Computed values

- monoclinic Ag2ZnSnSTe3 in #8: DFT-PBEsol lattice constant a 8.453 Å, lattice constant b 8.668 Å, lattice constant c 7.537 Å, density 5.896 g/cm³, mean distance to the nearest neighbour 2.516 Å, β of the conventional cell 123.8 °